DFT results

- FeNiPt [No. 156]: DFT-PBEsol magnetization M 1.26 μB/atom
- L12 FePd3: DFT (LDA) magnetization M 1.07 μB/atom; vs expt.: saturation moment per atom = 1.09 μB (Cu3Au type, 0 K, ordered state)
- PbFe2SnO6 [R3], +2.25% shear strain between [1-100] and [11-20]: DFT-PBEsol magnetization M 0.00 μB/atom
- MnNiP2S6, isolated sheet, uniaxial strain of +2% parallel to the shortest primitive vector, no Poisson relaxation: DFT-PBE magnetization M 0.70 μB/atom
- Co2NiPdPt2 [No. 12]: DFT (LDA) magnetization M 0.94 μB/atom
- Co3GePd3Si2 [No. 6], under +4.5% shear between [001] and [010]: optB88-vdW magnetization M 0.20 μB/atom
- CrSe2 [No. 227]: r²SCAN+rVV10 magnetization M 0.78 μB/atom
- SrCaMn2Bi4 [P4mm]: DFT-PBE (remark: not the ground state) magnetization M 0.99 μB/atom